Simulation summary

According to r2SCAN meta-GGA, a Ni-on-Zn substitution (Ni_Zn) in zinc-blende ZnS (space group F-43m) has a number of unpaired electrons (q = +1) of 3, a number of unpaired electrons (q = 0) of 2, a number of unpaired electrons (q = -1) of 1, a Ni local moment for q = +1 (PAW sphere) of 1.54 Bohr magnetons, a Ni local moment for q = 0 (PAW sphere) of 1.46 Bohr magnetons and a Ni local moment for q = -1 (PAW sphere) of 0.89 Bohr magnetons.